First-principles data

rVV10 run on rhombohedral MoS₂, uniaxial [1-100] strain of -1% finished: lowest ω_opt(Γ) (< 0 if imaginary) = 270.0 1/cm
PET-OMat-S (machine-learned potential) run on ZrRhCoAl (F-43m, #216) (remark: not the ground state) finished: lowest ω_opt(Γ) (< 0 if imaginary) = 169.0 1/cm